Calculated properties

crystal, space group, case, method, remark, result
cobalt disilicide (CoSi2), Fm-3m, "O at a vacancy trap on the Co sublattice, oxygen absorbed from gaseous O2 at a site bordered by 2 Si, counting the cost of creating the vacancy by moving one Co to its elemental phase", RPBE on rescaled r2SCAN geometries, not checked against measurements, dissolution energy neglecting zero-point vibrations 0.34 eV; E_sol incl. r2SCAN ZPE 0.37 eV
Ta5N6, P63/mcm, "Li on Ta's site, the lowest of the inequivalent sites", optB86b-vdW on r2SCAN geometries, not checked against measurements, "defect formation energy of dissolved Li, chemical potentials fixed by bulk Li and bulk Ta -1.25 eV"
OsAl intermetallic, Pm-3m, "P at a vacancy trap on the Os sublattice, P coordinated by 7 Os and 4 Al, one Al displaced from its site onto the Os sublattice, vacancy formation energy included, P referenced to P2 gas and removed Os to elemental Os", RPBE on rescaled r2SCAN geometries, not checked against measurements, dissolution energy neglecting zero-point vibrations -0.24 eV; E_sol incl. r2SCAN ZPE -0.22 eV
interstitial Ga in amorphous La2O3, -, "defect charge +1, EF at mid-gap, mean over cells (lowest-energy site in each)", DD-PBE0 on r2SCAN geometries, not checked against measurements; a learned potential made the glass; the glass settled further in some cells; charge or spin leaves the guest in some cells; this method may prefer other sites, formation energy with μ_Ga set to the energy of an isolated Ga atom -2.97 eV
borosilicate glass with four B to 15 Si (modelled as Si30B8O72), -, "one CO2 molecule, at one cell's lowest site, centred 2.85 Å from the nearest atom of the undisturbed glass, closest contact C to O 2.86 Å", rev-vdW-DF2 on r2SCAN+rVV10 geometries, not checked against measurements; the glass is a bond-switching model, "solution energy (relative to the free gas, negative if bound) -0.39 eV"
Nb4N3 (niobium nitride), I4/mmm, "O at a vacancy trap on the Nb sublattice, the lowest of the inequivalent Nb sites, O next to 5 Nb, host N displaced off the lattice sites, including the vacancy's formation, O taken from H2O with release of H2, removed Nb referred to the pure element", PBEsol on rescaled r2SCAN geometries, not checked against measurements, dissolution energy neglecting zero-point vibrations 0.62 eV; E_sol incl. r2SCAN ZPE 0.39 eV
interstitial Ir in amorphous ZrO2, -, "defect charge +1, EF at mid-gap, mean over cells (lowest-energy site in each)", r2SCAN+rVV10 on r2SCAN geometries, not checked against measurements; a learned potential made the glass, dissolution energy relative to bulk Ir 2.33 eV; formation energy with μ_Ir set to the energy of an isolated Ir atom -5.24 eV
WN, Pm-3m, Sb on W's site, PBEsol on r2SCAN geometries, not checked against measurements, "defect formation energy of dissolved Sb, chemical potentials fixed by bulk Sb and bulk W 4.90 eV"
tantalum(III) nitride (TaN), P-6m2, "Br at a vacancy trap on the Ta sublattice, Br with 6 N and 7 Ta neighbors, including Ta vacancy formation, chemical potentials from gaseous Br2 for Br and the pure element for Ta", r2SCAN+rVV10 on rescaled r2SCAN geometries, not checked against measurements, dissolution energy neglecting zero-point vibrations 8.03 eV; E_sol incl. r2SCAN ZPE 8.05 eV
Ru2Al3 intermetallic, I4/mmm, "silver incorporated on the aluminum sublattice (Ag_Al), most favorable crystallographically distinct site", DFT (r2SCAN), not checked against measurements, "defect formation energy of dissolved Ag, chemical potentials fixed by bulk Ag and bulk Al 2.83 eV"
RuTi intermetallic, Pm-3m, "gallium incorporated on the ruthenium sublattice (Ga_Ru), chemical potentials bounded by the elemental phases or spontaneous vacancy formation, competing compounds not considered", DFT (r2SCAN), not checked against measurements, "defect formation energy of dissolved Ga, Ru-rich chemical potentials, bulk Ga reference 1.09 eV; defect formation energy of dissolved Ga, Ti-rich chemical potentials, bulk Ga reference -0.61 eV"
extra Co atom in OSG (SiCOH) with a CH3:Si ratio of 1:3, -, "defect charge -1, EF at mid-gap, mean over cells (lowest-energy site in each)", PBEsol on r2SCAN geometries, not checked against measurements; the glass is a bond-switching model, dissolution energy relative to bulk Co 5.82 eV; formation energy with μ_Co set to the energy of an isolated Co atom 0.00 eV
V2N, P-31m, Ir on V's site, DFT (r2SCAN), not checked against measurements, "defect formation energy of dissolved Ir, chemical potentials fixed by bulk Ir and bulk V 2.79 eV"
interstitial Ni in amorphous ZrSiO4, -, "q = 0, average of the lowest-energy sites of the cells", DD-PBE0 on r2SCAN geometries, not checked against measurements; a learned potential made the glass, formation energy with μ_Ni set to the energy of an isolated Ni atom -1.65 eV
Ta2AlC (tantalum aluminum carbide), P6_3/mmc, "B at a vacancy trap on the C sublattice, B neighboring 6 Ta, incl. C vacancy formation, μ_B from B2H6 with H2 as product, μ_C from pure C", PBEsol on rescaled r2SCAN geometries, not checked against measurements, dissolution energy neglecting zero-point vibrations 0.27 eV; E_sol incl. r2SCAN ZPE -0.03 eV
vanadium aluminium carbide (V2AlC), P6_3/mmc, hafnium incorporated on the aluminum sublattice (Hf_Al), optB86b-vdW on r2SCAN geometries, not checked against measurements, "defect formation energy of dissolved Hf, chemical potentials fixed by bulk Hf and bulk Al 0.92 eV"
single Sr impurity in phosphosilicate glass at 1 P : 8 Si, -, "defect charge +2, EF at mid-gap, mean over cells (lowest-energy site in each)", DD-PBE0 on r2SCAN geometries, not checked against measurements; the glass is a bond-switching model, formation energy with μ_Sr set to the energy of an isolated Sr atom -5.76 eV
GeO2 (amorphous), -, "one He atom, lowest-energy site in one cell, centered 2.9 Å from the nearest atom of the pristine glass, shortest contact He–O 2.93 Å", rev-vdW-DF2 on r2SCAN+rVV10 geometries, not checked against measurements; a learned potential made the glass, "solution energy (relative to the free gas, negative if bound) -0.05 eV"
vanadium(III) nitride (VN), P-6m2, nickel incorporated on the nitrogen sublattice (Ni_N), optB86b-vdW on r2SCAN geometries, not checked against measurements, "heat of solution of nickel (references: bulk Ni, N2) 7.58 eV"
Sn_i in a-SiOCN:H (11% H), -, "defect charge +2, EF at mid-gap, mean over cells (lowest-energy site in each)", DFT (r2SCAN), not checked against measurements; the glass is a bond-switching model, dissolution energy relative to bulk Sn 3.34 eV; formation energy with μ_Sn set to the energy of an isolated Sn atom 0.22 eV
amorphous Si44O66 cell representing SiOₓ at x = 1.5, -, "one triplet O2 molecule, most stable location in one simulation box, center-to-nearest-atom distance in undisturbed glass: 3.03 Å, shortest O···O contact: 3.10 Å", PBE0-D3(BJ) on r2SCAN+rVV10 geometries, not checked against measurements; the glass is a bond-switching model; the search can miss sites where the gas takes an electron or reacts, "solution energy (relative to the free gas, negative if bound) -0.22 eV"
titanium carbosilicide (Ti3SiC2), P6_3/mmc, palladium incorporated on the silicon sublattice (Pd_Si), RPBE on r2SCAN geometries, not checked against measurements, "defect formation energy of dissolved Pd, chemical potentials fixed by bulk Pd and bulk Si 0.44 eV"
interstitial Li in amorphous W2C, -, "initial guess: largest voids, structure relaxed, mean across sites", PBEsol on r2SCAN geometries, not checked against measurements; a learned potential made the glass; the glass settled further at some sites, dissolution energy relative to bulk Li -0.11 eV
niobium subnitride (Nb2N), P-31m, "rhodium incorporated on the nitrogen sublattice (Rh_N), most favorable crystallographically distinct site", RPBE on r2SCAN geometries, not checked against measurements, "heat of solution of rhodium (references: bulk Rh, N2) 5.73 eV"
Ni2Al3 intermetallic, P-3m1, "interstitial phosphorus (P_i), ground-state site, P source: PH3, by-product: H2", RPBE on rescaled r2SCAN geometries, not checked against measurements, dissolution energy neglecting zero-point vibrations 1.09 eV; E_sol incl. r2SCAN ZPE 0.91 eV
NbC, Fm-3m, Zr on Nb's site, optB86b-vdW on r2SCAN geometries, not checked against measurements, "defect formation energy of dissolved Zr, chemical potentials fixed by bulk Zr and bulk Nb -0.73 eV"
ruthenium monosilicide (RuSi), Pm-3m, "iridium incorporated on the silicon sublattice (Ir_Si), chemical potentials bounded by the elemental phases or spontaneous vacancy formation, competing compounds not considered", PBEsol on r2SCAN geometries, not checked against measurements, "defect formation energy of dissolved Ir, Ru-rich chemical potentials, bulk Ir reference 2.20 eV; defect formation energy of dissolved Ir, Si-rich chemical potentials, bulk Ir reference 3.12 eV"
molybdenum hemicarbide (Mo2C), Pbcn, "platinum incorporated on the carbon sublattice (Pt_C), chemical potentials bounded by the elemental phases or spontaneous vacancy formation, competing compounds not considered", DFT (r2SCAN), not checked against measurements, "defect formation energy of dissolved Pt, Mo-rich chemical potentials, bulk Pt reference 4.55 eV; defect formation energy of dissolved Pt, C-rich chemical potentials, bulk Pt reference 5.05 eV"
interstitial La in amorphous Ni60Nb40, -, "initial guess: largest voids, structure relaxed, mean across sites", RPBE on r2SCAN geometries, not checked against measurements; a learned potential made the glass, dissolution energy relative to bulk La 1.75 eV
amorphous TiSi2O6, -, "one Cl2 molecule, at one cell's lowest site, centred 3.06 Å from the nearest atom of the undisturbed glass, closest contact Cl to O 2.50 Å", PBE0-D3(BJ) on r2SCAN+rVV10 geometries, "not checked against measurements; a learned potential made the glass; for the intact gas, which may also react with the glass", "solution energy (relative to the free gas, negative if bound) -0.37 eV"
interstitial Ru in amorphous Ge2As3Se5, -, "defect charge +4, EF at mid-gap, mean over cells (lowest-energy site in each)", HSE06 on r2SCAN geometries, not checked against measurements; a learned potential made the glass; charge or spin leaves the guest in some cells; the guest binds to a flaw of the glass in some cells, formation energy with μ_Ru set to the energy of an isolated Ru atom -2.30 eV
NbAl3, I4/mmm, "Hf on Nb's site, rich limits set by the pure elements or spontaneous vacancies, ignoring other compounds", DFT (r2SCAN), not checked against measurements, "defect formation energy of dissolved Hf, Nb-rich chemical potentials, bulk Hf reference 0.43 eV; defect formation energy of dissolved Hf, Al-rich chemical potentials, bulk Hf reference -1.49 eV"